First-principles data

We ran r2SCAN+rVV10 on the reaction B-N + HCl → B-Cl + H-N of one molecule with one B-N bond in sp²-bonded amorphous BN (at one 1.45 Å bond picked for a low transition state, with the attacked B bonded to 3 N, and the leaving N to 3 B at angles of 112° and 115° to the bond, with the molecule beside it, before it reacts) (remark: the glass is a bond-switching model) and found that its distance from the attacked B to the leaving N is 1.47 Å, its distance from the attacked B to the molecule's Cl is 3.30 Å, its distance from the molecule's Cl to the transferred H is 1.34 Å and its distance from the leaving N to the transferred H is 1.81 Å. We ran r2SCAN on HSE06 geometries on Ga replacing Al adjacent to C replacing Al in sapphire (Al2O3) (charge +3, spin 1, about C1 symmetry, nucleus: Ga with 5 O at 1.84 to 2.11 Å, part of the defect, 3.36 Å from the atom with the most spin) and found that its quadrupole coupling eQVzz/h of ⁶⁹Ga is 27.2 MHz and its net spin on the atom (in its Voronoi cell) is 0.000 electrons.